Calculated properties

crystal, case, method, remark, result
gas-phase dissociative electron attachment e⁻ + SiH(NMe2) → SiH⁻ + NMe2, -, PBE0-D3(BJ)//ωB97X-D3(BJ), not checked against measurements, thermochemical threshold at 0 K 2.59 eV
shorted FeCAP made of (001)-oriented Pca21 Hf0.5Zr0.5O2 and Mo(110) electrodes, "abrupt single-domain model, ordered alloy of 8 cation layers, bcc Mo coherently strained to the film, cubic fluorite as the polarization reference, full La substitution of the terminal cations and 1/2 O vacancies per terminal cation at the top interface, polarized upward", r2SCAN+rVV10, the same calculation in HSE06 missed its lab check, n-type SBH (polarization away from the interface) 1.57 eV; Schottky barrier for electrons Φ_Bn (P toward the contact) 1.47 eV; hole SBH at the interface on the tail side of the polarization vector 3.02 eV; E_F − E_V at the interface that the polarisation points towards 3.11 eV